Relaxed structures from a DFT study of these cases:
- a Si dangling bond (backed by three N) with Sb in place of the Si near the interface of Si3N4 on the polar faces of Al0.25Ga0.75N
- a Si dangling bond (backed by three N) near the interface of Si3N4 on the polar faces of Al0.25Ga0.75N

They can include metastable forms and reference structures, such as a clean host or a free molecule. Learned potentials proposed many of the starting structures, and made any amorphous part.

A periodic cell (Al20Ga55H20N146SbSi49, charge +1, net moment 1 μB), relaxed in HSE06:
291
Lattice="11.4786 0 0 -0.4415 11.4701 0 -0.3003 -0.2072 23.7841" pbc="T T T"
H 7.33 10.29 0.03
N 10.202 1.2 0.479
N 0.042 6.637 0.538
N 9.179 4.407 0.693
N 6.996 1.98 0.791
N 3.839 2.72 0.826
N 0.757 3.526 0.84
N 6.095 5.026 0.765
N 10.568 9.683 0.839
N 4.304 11.08 0.772
N 1.64 0.419 0.95
N 3.105 5.81 0.949
N 8.308 7.372 0.942
N 5.249 8.044 0.92
N 2.127 8.903 0.851
N 7.478 10.419 1.017
Ga 8.744 2.494 1.262
Al 9.258 10.97 1.337
Ga 6.544 0.274 1.425
Ga 3.363 0.899 1.442
Al 0.412 1.679 1.365
Ga 5.693 3.187 1.406
Ga 10.96 4.872 1.41
Ga 1.797 7.054 1.383
Ga 10.144 7.863 1.355
Al 0.845 10.195 1.434
Ga 2.589 4.101 1.464
Ga 7.836 5.572 1.46
Al 4.765 6.271 1.46
Ga 3.905 9.332 1.505
Ga 6.988 8.632 1.566
N 9.233 10.939 3.247
N 0.363 1.758 3.276
N 8.796 2.516 3.259
N 10.969 4.848 3.316
N 10.108 7.843 3.305
N 0.867 10.08 3.336
N 6.532 0.206 3.371
N 3.498 0.958 3.384
N 5.667 3.322 3.358
N 2.581 4.058 3.406
N 7.83 5.547 3.376
N 4.83 6.329 3.377
N 1.738 7.114 3.373
N 3.903 9.324 3.426
N 6.952 8.615 3.467
Ga 1.692 0.45 3.927
Ga 7.002 2.013 3.938
Al 3.046 5.831 3.93
Ga 10.553 9.65 3.943
Ga 10.105 1.244 3.951
Ga 3.908 2.757 3.994
Ga 0.81 3.522 3.972
Ga 9.207 4.287 3.961
Al 6.091 5.056 3.983
Ga -0.027 6.609 4.003
Ga 8.335 7.342 3.991
Al 5.219 8.079 4.024
Al 2.144 8.856 4.004
Ga 7.457 10.438 3.981
Ga 4.35 11.146 4.04
N 1.7 0.463 5.896
N 10.103 1.229 5.9
N 6.993 1.959 5.905
N 3.9 2.752 5.933
N 0.78 3.545 5.924
N 9.257 4.3 5.907
N 6.112 5.043 5.865
N 3.004 5.844 5.853
N -0.026 6.559 5.948
N 8.34 7.36 5.922
N 5.197 8.129 5.9
N 2.169 8.853 5.903
N 10.541 9.653 5.89
N 7.427 10.457 5.928
N 4.373 11.131 5.988
Al 6.552 0.214 6.537
Ga 8.767 2.499 6.519
Ga 5.673 3.259 6.538
Ga 2.574 4.052 6.526
Al 10.988 4.802 6.529
Ga 7.878 5.558 6.504
Ga 4.779 6.321 6.521
Al 1.728 7.095 6.496
Ga 10.118 7.875 6.539
Ga 6.98 8.645 6.51
Al 3.9 9.366 6.527
Ga 9.216 10.918 6.549
Ga 3.458 0.966 6.568
Ga 0.391 1.739 6.562
Ga 0.838 10.148 6.553
N 6.542 0.217 8.441
N 10.996 4.79 8.425
N 7.833 5.553 8.439
N 1.732 7.096 8.385
N 3.928 9.33 8.417
N 3.429 1.002 8.529
N 0.422 1.701 8.532
N 8.762 2.502 8.46
N 5.637 3.284 8.495
N 2.617 4.008 8.485
N 4.832 6.316 8.479
N 10.11 7.911 8.479
N 6.951 8.627 8.454
N 0.852 10.193 8.524
N 9.216 10.916 8.5
Ga 9.203 4.31 9.031
Ga -0.033 6.604 9.024
Ga 8.318 7.36 9.018
Al 5.228 8.09 9.03
Ga 10.093 1.237 9.111
Ga 6.986 1.999 9.094
Al 3.903 2.759 9.104
Ga 0.849 3.516 9.131
Al 6.111 5.034 9.052
Ga 3.028 5.815 9.089
Ga 2.16 8.858 9.107
Ga 7.431 10.409 9.085
Ga 4.315 11.135 9.064
Al 1.724 0.455 9.169
Ga 10.565 9.694 9.188
N 6.132 5.002 10.947
N -0.013 6.643 10.949
N 8.346 7.381 10.928
N 5.216 8.085 10.92
N 3.907 2.766 11.006
N 9.2 4.312 10.958
N 2.971 5.842 11.037
N 7.434 10.412 11.05
N 4.269 11.049 11.007
N 1.695 0.455 11.097
N 10.073 1.297 11.056
N 7.042 1.98 11.067
N 0.826 3.497 11.129
N 2.183 8.808 11.076
N 10.563 9.756 11.209
Ga 10.975 4.865 11.516
Ga 6.469 0.167 11.588
Al 0.359 1.71 11.647
Al 8.79 2.578 11.579
Ga 5.674 3.231 11.624
Ga 7.865 5.619 11.577
Ga 4.787 6.272 11.555
Ga 10.102 7.902 11.596
Ga 6.987 8.597 11.562
Al 3.931 9.266 11.596
Ga 3.485 0.969 11.703
Al 1.676 7.073 11.665
Ga 9.137 11.026 11.742
Ga 2.608 4.06 11.777
Ga 0.947 10.118 11.856
H 0.239 1.51 13.227
H 3.753 1.138 13.294
N 6.089 0.016 13.423
N 8.943 2.945 13.392
N 10.804 5.199 13.447
N 8.082 5.765 13.497
N 5.014 6.102 13.458
N 1.4 7.156 13.539
N 9.992 7.814 13.493
N 6.98 8.279 13.455
N 4.06 8.687 13.557
N 5.571 3.142 13.733
N 2.952 4.282 13.659
N 9.015 0.005 13.81
N 1.577 9.832 13.812
H 6.542 3.39 13.948
H -0.009 4.535 13.866
Si 9.164 4.565 13.918
H 4.268 9.623 13.939
Si 8.395 7.407 13.993
Si 5.489 7.613 14.036
Si -0.206 6.841 14.092
Si 4.552 4.652 14.212
H 0.459 2.644 14.289
Si 2.385 8.347 14.304
Si 5.593 1.353 14.436
H 9.31 10.978 14.356
Si 6.949 11.203 14.481
Si 8.837 1.717 14.563
N 0.561 3.38 14.999
N 7.252 1.394 15.144
Si 2.174 3.908 15.118
Si 0.897 10.602 15.102
N 1.52 0.803 15.383
N 10.671 10.645 15.532
N 9.23 4.34 15.597
N 3.361 2.747 15.711
N 8.459 7.853 15.712
N 4.652 0.481 15.771
N 10.092 1.833 15.774
N -0.369 6.795 15.845
N 5.694 7.657 15.755
N 6.582 10.195 15.788
Si 10.629 3.446 16.011
N 4.7 4.838 15.952
N 2.808 8.043 16.003
Si -0.102 0.802 16.135
Si 3.015 1.185 16.143
H 9.244 5.198 16.13
N 1.939 5.255 16.255
Si 7.032 8.613 16.269
Si 9.828 7.589 16.716
Si 4.371 7.936 16.738
N 1.284 10.015 16.74
Si 4.519 3.347 16.84
Si 5.254 10.877 16.765
H 6.4 2.061 16.926
Si 0.479 5.746 16.997
Si 3.432 5.401 17.052
Si -0.36 10.193 17.144
Si 2.508 9.16 17.436
N 4.241 9.578 17.378
N 11.076 4.195 17.462
N 5.686 2.38 17.587
N 2.581 1.363 17.789
N 10.294 8.909 17.781
N -0.138 0.296 17.865
N 9.411 6.406 17.873
N 4.055 6.709 17.95
N 6.824 0.135 18.026
N 7.082 8.785 18.001
N 3.488 4.017 18.066
H 2.011 0.632 18.186
Sb 7.538 5.832 18.171
N 0.545 6.73 18.447
H 8.784 2.101 18.484
Si 7.357 10.394 18.722
Si 2.661 2.739 18.794
Si 10.082 3.846 18.897
Si 5.877 1.281 19.007
N 9.671 2.174 18.972
N 8.36 4.322 19.192
Si 10.496 6.451 19.207
N 2.089 8.838 19.174
Si 10.384 0.665 19.287
N 8.965 10.673 19.348
Si 10.068 9.3 19.453
Si 6.491 8.198 19.564
Si 4.256 6.291 19.666
N 4.951 -0.065 19.801
N 1.287 3.031 19.828
Si 1.556 7.263 19.764
N 10.897 4.95 19.941
N 3.811 2.303 19.972
N 5.45 4.924 20.006
N 2.54 5.879 20.122
N 7.517 6.937 20.113
N 9.753 7.746 20.124
N 4.904 7.929 20.123
N 6.378 2.457 20.244
N 6.632 9.801 20.17
Si 7.161 3.968 20.334
N 2.116 0.311 20.357
N -0.063 9.847 20.43
Si 1.702 10.055 20.416
Si 1.106 4.657 20.472
Si 3.751 0.739 20.65
Si 4.893 3.384 20.598
Si 4.761 9.767 20.657
Si 1.117 1.597 20.916
N 10.986 0.916 21.014
H -0.43 10.639 20.975
N 0.59 7.35 21.344
H 0.101 8.244 21.333
Si 8.667 7.374 21.415
N 3.122 9.884 21.516
Si 7.24 10.122 21.781
N 8.365 0.289 22.033
N 7.362 4.302 22.043
N 0.757 4.838 22.182
N 9.526 6.033 22.239
N 8.182 8.767 22.205
N 5.513 10.159 22.25
N 4.054 0.943 22.324
N 4.507 3.657 22.253
H 7.569 0.835 22.382
Si 9.812 1.25 22.399
N 1.668 2.308 22.392
N 10.113 3.032 22.388
H 5.5 6.133 22.383
Si -0.185 6.238 22.513
Si 8.964 4.389 22.716
Si 5.766 4.743 22.803
Si 4.035 10.835 22.814
Si 3.422 2.42 22.894
Si 0.371 3.353 22.906
H 1.901 8.693 23.616
H 10.224 9.464 23.602
H 7.94 7.325 23.721
H 4.981 7.892 23.686

A periodic cell (Al20Ga55H20N146SbSi49), relaxed in HSE06:
291
Lattice="11.4786 0 0 -0.4415 11.4701 0 -0.3003 -0.2072 23.7841" pbc="T T T"
H 7.314 10.289 0.026
N 10.195 1.193 0.462
N 0.059 6.634 0.56
N 9.177 4.413 0.685
N 6.992 1.995 0.846
N 3.851 2.729 0.795
N 0.758 3.523 0.833
N 6.096 5.042 0.794
N 10.571 9.681 0.845
N 4.31 11.077 0.764
N 8.312 7.374 0.947
N 5.249 8.049 0.93
N 2.131 8.902 0.855
N 1.642 0.418 0.963
N 3.11 5.809 0.972
N 7.473 10.423 1.013
Ga 8.748 2.492 1.236
Al 0.406 1.677 1.345
Ga 10.152 7.86 1.349
Al 9.254 10.966 1.323
Ga 6.539 0.278 1.407
Ga 3.374 0.909 1.406
Ga 5.685 3.202 1.402
Ga 2.591 4.088 1.442
Ga 10.962 4.87 1.398
Ga 1.801 7.054 1.388
Al 0.845 10.191 1.424
Ga 7.84 5.572 1.462
Al 4.77 6.277 1.468
Ga 3.906 9.34 1.501
Ga 6.99 8.637 1.559
N 9.228 10.939 3.244
N 0.356 1.757 3.268
N 8.799 2.517 3.258
N 10.966 4.846 3.314
N 10.104 7.841 3.31
N 0.863 10.076 3.336
N 6.527 0.203 3.37
N 3.497 0.961 3.368
N 5.658 3.328 3.368
N 2.577 4.053 3.399
N 7.829 5.547 3.385
N 4.828 6.333 3.389
N 1.736 7.113 3.384
N 3.898 9.325 3.429
N 6.951 8.614 3.467
Ga 1.691 0.451 3.901
Ga 10.099 1.244 3.942
Ga 6.999 2.014 3.913
Al 3.042 5.826 3.919
Ga 10.548 9.65 3.934
Ga 3.903 2.755 3.986
Ga 0.806 3.519 3.959
Ga 9.206 4.283 3.956
Al 6.088 5.056 3.983
Ga -0.031 6.606 3.998
Ga 8.332 7.342 3.988
Al 5.215 8.082 4.021
Al 2.14 8.856 4.001
Ga 7.452 10.439 3.972
Ga 4.345 11.15 4.029
N 1.692 0.461 5.887
N 10.095 1.226 5.9
N 6.986 1.956 5.9
N 3.891 2.748 5.933
N 0.772 3.541 5.922
N 9.25 4.297 5.91
N 6.105 5.041 5.871
N 2.995 5.839 5.852
N 8.333 7.358 5.926
N 5.189 8.128 5.902
N 2.161 8.851 5.905
N 10.533 9.65 5.89
N 7.42 10.454 5.929
N -0.034 6.555 5.951
N 4.364 11.13 5.986
Al 6.543 0.213 6.528
Ga 8.757 2.495 6.513
Ga 5.665 3.253 6.529
Ga 2.565 4.048 6.519
Al 10.979 4.797 6.526
Ga 7.872 5.553 6.501
Ga 4.769 6.317 6.514
Al 1.72 7.091 6.491
Ga 10.111 7.872 6.535
Ga 6.972 8.643 6.505
Al 3.891 9.365 6.522
Ga 0.829 10.148 6.543
Ga 9.208 10.916 6.544
Ga 3.448 0.962 6.56
Ga 0.383 1.734 6.555
N 6.529 0.212 8.437
N 10.982 4.783 8.428
N 7.821 5.546 8.442
N 1.72 7.091 8.385
N 3.915 9.326 8.415
N 3.414 0.996 8.528
N 0.408 1.695 8.534
N 8.749 2.496 8.462
N 5.623 3.276 8.494
N 2.603 4.003 8.484
N 4.819 6.309 8.478
N 10.1 7.906 8.481
N 6.938 8.621 8.454
N 0.84 10.189 8.522
N 9.205 10.913 8.502
Ga 9.19 4.301 9.034
Al 6.097 5.025 9.048
Ga -0.045 6.597 9.022
Ga 8.306 7.354 9.012
Al 5.213 8.084 9.025
Ga 10.079 1.233 9.114
Ga 6.971 1.992 9.092
Al 3.888 2.752 9.101
Ga 0.838 3.509 9.129
Ga 3.014 5.808 9.088
Ga 2.147 8.856 9.105
Ga 7.418 10.404 9.081
Ga 4.302 11.13 9.06
Al 1.709 0.45 9.169
Ga 10.554 9.69 9.185
N 6.114 4.989 10.944
N 8.331 7.372 10.925
N 5.196 8.076 10.915
N 3.885 2.759 11.005
N 9.181 4.301 10.97
N 2.952 5.832 11.038
N -0.029 6.631 10.952
N 7.419 10.402 11.048
N 4.253 11.04 11.004
N 1.674 0.448 11.1
N 10.052 1.293 11.068
N 7.024 1.969 11.07
N 0.808 3.491 11.131
N 2.166 8.804 11.078
N 10.548 9.748 11.209
Ga 10.96 4.856 11.519
Ga 6.452 0.154 11.596
Al 8.762 2.569 11.59
Ga 5.651 3.217 11.627
Ga 7.841 5.614 11.572
Ga 4.769 6.262 11.554
Ga 10.088 7.894 11.59
Ga 6.966 8.587 11.553
Al 3.915 9.258 11.6
Ga 3.467 0.959 11.704
Al 0.343 1.706 11.651
Al 1.662 7.069 11.666
Ga 9.121 11.014 11.744
Ga 2.589 4.052 11.788
Ga 0.931 10.112 11.871
H 0.216 1.531 13.235
H 3.724 1.111 13.291
N 6.075 -0.016 13.428
N 8.886 2.939 13.423
N 6.956 8.261 13.439
N 10.781 5.181 13.465
N 8.06 5.759 13.497
N 4.994 6.083 13.452
N 1.38 7.156 13.534
N 9.977 7.799 13.485
N 4.038 8.677 13.557
N 5.547 3.112 13.726
N 2.921 4.269 13.672
N 9.004 -0.021 13.818
N 1.544 9.834 13.827
H 6.52 3.355 13.932
H -0.028 4.52 13.883
Si 9.135 4.556 13.905
H 4.255 9.609 13.944
Si 8.377 7.413 13.988
Si 5.468 7.596 14.038
Si -0.217 6.839 14.095
Si 4.531 4.63 14.212
H 0.427 2.655 14.328
Si 2.361 8.349 14.316
H 9.307 10.962 14.368
Si 5.569 1.315 14.452
Si 6.93 11.155 14.495
Si 8.813 1.677 14.565
N 0.537 3.387 15.04
N 7.236 1.358 15.143
Si 0.885 10.624 15.125
Si 2.166 3.894 15.152
N 1.509 0.827 15.402
N 9.259 4.476 15.642
N 10.66 10.678 15.552
N 3.361 2.734 15.719
N 8.451 7.85 15.695
N 4.635 0.45 15.774
N 10.052 1.86 15.775
H 9.708 5.385 15.834
N -0.393 6.773 15.846
N 5.674 7.619 15.754
N 6.564 10.134 15.784
N 4.7 4.813 15.939
N 2.77 8.038 16
Si -0.12 0.835 16.15
Si 10.623 3.442 16.067
Si 3.01 1.181 16.182
N 1.927 5.234 16.293
Si 7.013 8.559 16.312
Si 9.829 7.645 16.723
Si 4.342 7.915 16.734
N 1.281 10.052 16.761
Si 5.247 10.832 16.779
H 6.431 2.015 16.909
Si 4.545 3.315 16.851
Si 0.474 5.749 17.049
Si 3.443 5.373 17.06
Si -0.365 10.249 17.181
Sb 7.78 5.326 17.43
N 4.22 9.548 17.358
N 11.032 4.193 17.514
Si 2.489 9.158 17.452
N 5.718 2.337 17.567
N 2.615 1.387 17.827
N 9.352 6.459 17.838
N 10.306 8.943 17.781
N -0.167 0.373 17.871
N 4.045 6.693 17.931
N 6.829 0.026 18.006
N 7.086 8.671 18.038
N 3.542 4.011 18.072
H 2.102 0.643 18.272
N 0.496 6.748 18.464
Si 7.363 10.294 18.734
Si 2.744 2.756 18.862
Si 5.959 1.188 19.019
N 9.564 2.217 19.049
Si 10.02 3.871 18.983
N 8.324 4.489 19.186
Si 10.41 6.477 19.211
N 2.08 8.837 19.175
Si 10.33 0.702 19.299
N 8.971 10.668 19.331
H 8.596 2.242 19.405
Si 10.098 9.306 19.491
Si 6.525 8.054 19.643
Si 4.222 6.285 19.656
N 4.928 -0.162 19.764
N 1.325 3.051 19.832
Si 1.525 7.278 19.787
N 3.902 2.35 20.025
N 5.465 4.967 19.995
N 10.886 4.986 19.963
N 2.51 5.879 20.091
N 9.799 7.782 20.131
N 4.872 7.906 20.095
N 6.53 2.196 20.243
N 6.667 9.703 20.192
N 2.166 0.335 20.357
Si 7.179 5.138 20.377
N -0.026 9.896 20.426
Si 1.732 10.073 20.43
Si 1.11 4.672 20.466
N 7.397 6.843 20.475
Si 3.818 0.76 20.624
Si 5.245 3.244 20.58
Si 4.762 9.705 20.646
Si 1.146 1.607 20.91
N 11.004 0.939 21.014
H -0.39 10.701 20.953
N 0.663 7.388 21.408
Si 8.723 7.47 21.433
H 0.127 8.255 21.372
N 3.123 9.835 21.542
H 7.609 1 21.616
Si 7.273 10.156 21.78
N 8.355 0.354 21.936
N 7.358 4.522 22.033
N 4.682 3.57 22.238
N 0.777 4.846 22.185
N 8.319 8.896 22.241
N 5.528 10.128 22.241
N 4.074 0.913 22.315
N 9.574 6.085 22.264
Si 9.794 1.277 22.371
N 1.697 2.318 22.389
N 10.107 3.059 22.386
H 5.346 6.139 22.439
Si -0.148 6.259 22.517
Si 8.969 4.448 22.703
Si 3.492 2.423 22.84
Si 5.759 4.771 22.826
Si 4.046 10.807 22.79
Si 0.385 3.356 22.89
H 1.905 8.685 23.618
H 10.185 9.456 23.608
H 7.951 7.304 23.723
H 4.977 7.892 23.695

A periodic cell (Al20Ga55H20N146SbSi49), relaxed in HSE06:
291
Lattice="11.4786 0 0 -0.4415 11.4701 0 -0.3003 -0.2072 23.7841" pbc="T T T"
H 7.303 10.315 0.022
N 10.197 1.203 0.48
N 0.035 6.634 0.535
N 9.177 4.41 0.688
N 6.992 1.983 0.805
N 3.832 2.72 0.832
N 0.752 3.526 0.839
N 6.089 5.029 0.768
N 2.122 8.904 0.846
N 10.562 9.685 0.83
N 4.301 11.082 0.775
N 8.304 7.376 0.919
N 5.243 8.045 0.916
N 1.635 0.42 0.96
N 3.099 5.811 0.965
N 7.471 10.423 1.01
Ga 8.744 2.5 1.248
Ga 10.139 7.861 1.334
Al 9.251 10.972 1.323
Ga 6.537 0.276 1.423
Ga 3.361 0.899 1.437
Al 0.405 1.682 1.359
Ga 5.687 3.193 1.4
Ga 10.954 4.877 1.399
Ga 7.835 5.576 1.444
Ga 1.785 7.054 1.372
Al 0.838 10.193 1.424
Ga 2.579 4.098 1.459
Al 4.763 6.272 1.456
Ga 6.987 8.633 1.546
Ga 3.899 9.333 1.497
N 9.228 10.94 3.24
N 0.358 1.76 3.275
N 8.793 2.518 3.256
N 10.966 4.849 3.312
N 10.103 7.843 3.295
N 0.862 10.078 3.332
N 6.528 0.206 3.372
N 3.495 0.958 3.384
N 5.663 3.324 3.359
N 2.576 4.057 3.406
N 7.827 5.549 3.368
N 4.828 6.331 3.376
N 1.733 7.115 3.371
N 3.898 9.324 3.422
N 6.949 8.615 3.454
Ga 1.688 0.45 3.917
Ga 10.099 1.245 3.944
Ga 6.999 2.014 3.928
Al 3.042 5.832 3.919
Ga 10.547 9.649 3.932
Ga 3.905 2.758 3.99
Ga 0.805 3.523 3.966
Ga 9.204 4.289 3.952
Al 6.09 5.058 3.976
Ga -0.032 6.61 3.994
Ga 8.332 7.344 3.979
Al 5.217 8.081 4.015
Al 2.14 8.856 3.998
Ga 7.454 10.437 3.971
Ga 4.346 11.146 4.035
N 3.002 5.844 5.848
N 1.697 0.462 5.891
N 10.1 1.228 5.896
N 6.99 1.959 5.902
N 3.898 2.752 5.931
N 0.777 3.545 5.921
N 9.255 4.301 5.902
N 6.11 5.043 5.861
N -0.029 6.56 5.944
N 8.337 7.361 5.915
N 5.195 8.13 5.895
N 2.167 8.853 5.899
N 10.538 9.652 5.883
N 7.425 10.456 5.923
N 4.371 11.131 5.986
Al 6.551 0.214 6.532
Ga 8.764 2.499 6.513
Ga 5.672 3.259 6.533
Ga 2.572 4.053 6.521
Al 10.986 4.802 6.524
Ga 7.876 5.558 6.498
Ga 4.777 6.321 6.514
Al 1.725 7.094 6.49
Ga 10.116 7.875 6.534
Ga 6.979 8.645 6.505
Al 3.898 9.366 6.523
Ga 0.834 10.148 6.546
Ga 9.213 10.918 6.544
Ga 3.456 0.965 6.563
Ga 0.388 1.738 6.557
N 6.541 0.216 8.437
N 10.995 4.79 8.42
N 7.831 5.553 8.434
N 1.732 7.095 8.38
N 6.95 8.626 8.45
N 3.928 9.329 8.413
N 3.428 1 8.525
N 0.421 1.7 8.527
N 8.761 2.502 8.455
N 5.636 3.284 8.492
N 2.616 4.008 8.482
N 4.832 6.315 8.474
N 10.109 7.91 8.475
N 0.85 10.19 8.519
N 9.215 10.915 8.496
Ga 9.203 4.309 9.029
Ga -0.034 6.603 9.022
Ga 8.318 7.359 9.016
Al 5.227 8.089 9.028
Ga 10.092 1.236 9.108
Ga 6.985 1.999 9.092
Al 3.902 2.758 9.102
Ga 0.849 3.515 9.129
Al 6.111 5.033 9.052
Ga 3.027 5.814 9.088
Ga 2.159 8.857 9.106
Ga 7.43 10.409 9.085
Ga 4.315 11.133 9.064
Al 1.722 0.453 9.165
Ga 10.564 9.693 9.188
N 6.133 5 10.947
N -0.012 6.642 10.946
N 8.347 7.379 10.925
N 5.217 8.083 10.917
N 3.908 2.764 11.002
N 9.201 4.312 10.954
N 2.972 5.84 11.036
N 7.434 10.411 11.05
N 4.271 11.046 11.005
N 1.692 0.45 11.087
N 10.072 1.295 11.053
N 7.043 1.98 11.064
N 0.827 3.495 11.126
N 2.184 8.807 11.072
N 10.562 9.754 11.208
Ga 10.976 4.864 11.52
Ga 6.469 0.167 11.595
Al 0.359 1.706 11.644
Al 8.791 2.578 11.579
Ga 5.673 3.228 11.629
Ga 7.867 5.618 11.583
Ga 4.788 6.27 11.56
Ga 10.102 7.899 11.6
Ga 6.987 8.594 11.564
Al 3.932 9.264 11.599
Ga 3.479 0.965 11.704
Al 1.677 7.072 11.668
Ga 2.611 4.058 11.782
Ga 9.136 11.026 11.751
Ga 0.948 10.116 11.863
H 0.243 1.501 13.222
H 3.709 1.12 13.286
N 6.099 0.027 13.429
N 8.947 2.945 13.388
N 10.809 5.198 13.445
N 8.087 5.765 13.498
N 5.018 6.102 13.459
N 1.401 7.156 13.536
N 9.994 7.811 13.493
N 6.982 8.275 13.451
N 4.062 8.687 13.554
N 5.577 3.139 13.736
N 2.958 4.281 13.659
N 9.023 0.002 13.809
N 1.578 9.83 13.811
H 6.549 3.392 13.945
H -0.007 4.532 13.871
Si 9.168 4.565 13.925
H 4.268 9.621 13.943
Si 8.398 7.41 14.005
Si 5.492 7.614 14.043
Si -0.203 6.839 14.101
Si 4.556 4.652 14.219
H 0.468 2.642 14.296
Si 2.388 8.345 14.311
H 9.321 10.979 14.36
Si 5.616 1.357 14.46
Si 6.958 11.198 14.491
Si 8.85 1.72 14.566
N 0.567 3.385 14.997
Si 2.181 3.909 15.123
Si 0.903 10.603 15.106
N 7.27 1.393 15.153
N 1.53 0.803 15.381
N 10.679 10.648 15.528
N 9.236 4.33 15.596
N 3.372 2.745 15.707
N 8.464 7.858 15.715
N 4.665 0.483 15.775
N 10.109 1.834 15.764
N -0.362 6.796 15.846
N 5.693 7.662 15.755
N 6.589 10.189 15.794
Si 10.637 3.448 16.019
N 4.702 4.837 15.954
N 2.812 8.043 16.003
Si -0.092 0.802 16.139
Si 3.025 1.185 16.145
H 9.195 5.165 16.166
N 1.945 5.256 16.253
Si 7.035 8.604 16.294
Si 9.833 7.588 16.727
Si 4.374 7.936 16.747
N 1.289 10.017 16.74
Si 4.525 3.346 16.848
Si 5.265 10.873 16.781
H 6.412 2.065 16.942
Si 0.486 5.748 17.007
Si 3.435 5.401 17.059
Si -0.358 10.193 17.147
Si 2.507 9.159 17.447
N 4.238 9.581 17.375
N 11.085 4.193 17.465
N 5.686 2.374 17.594
N 2.587 1.364 17.789
N 10.301 8.912 17.779
N -0.133 0.301 17.861
N 9.434 6.396 17.872
N 6.832 0.127 18.038
N 4.056 6.709 17.955
N 7.064 8.771 18.018
N 3.486 4.011 18.062
H 2.029 0.627 18.191
Sb 7.546 5.904 18.261
N 0.574 6.735 18.446
H 8.754 2.12 18.556
Si 7.358 10.367 18.736
Si 2.662 2.737 18.8
Si 10.074 3.862 18.905
Si 5.887 1.278 19.019
N 9.678 2.18 18.968
N 8.361 4.328 19.214
Si 10.513 6.484 19.207
N 2.089 8.846 19.181
Si 10.377 0.66 19.28
N 8.972 10.662 19.349
Si 10.094 9.279 19.478
Si 6.478 8.151 19.619
Si 4.251 6.301 19.684
N 4.955 -0.061 19.809
N 1.289 3.033 19.83
Si 1.567 7.268 19.785
N 10.914 4.967 19.932
N 3.803 2.302 19.983
N 5.422 4.908 20.017
N 2.545 5.873 20.126
N 9.857 7.753 20.139
N 4.855 7.958 20.124
N 7.42 6.872 20.154
N 6.62 9.785 20.178
N 6.377 2.463 20.251
Si 7.142 3.997 20.338
N 2.123 0.322 20.359
N -0.044 9.879 20.434
Si 1.702 10.064 20.424
Si 1.108 4.663 20.468
Si 4.887 3.377 20.608
Si 3.754 0.739 20.658
Si 4.758 9.757 20.659
Si 1.118 1.602 20.913
N 10.985 0.925 21.011
H -0.408 10.679 20.965
Si 8.655 7.365 21.3
H 0.118 8.223 21.345
N 0.669 7.368 21.399
N 3.121 9.899 21.526
Si 7.253 10.1 21.774
N 8.368 0.283 22.028
N 7.35 4.295 22.059
N 0.761 4.834 22.183
N 9.529 6.029 22.215
N 8.2 8.752 22.167
H 7.564 0.834 22.346
N 4.057 0.947 22.334
N 4.502 3.652 22.266
N 5.517 10.155 22.26
Si 9.809 1.253 22.384
N 1.663 2.303 22.398
N 10.107 3.032 22.39
H 5.477 6.135 22.388
Si -0.186 6.242 22.491
Si 8.962 4.405 22.7
Si 5.762 4.746 22.798
Si 4.04 10.835 22.81
Si 3.416 2.42 22.895
Si 0.365 3.354 22.899
H 1.89 8.687 23.61
H 10.211 9.46 23.592
H 7.954 7.331 23.693
H 4.974 7.891 23.681
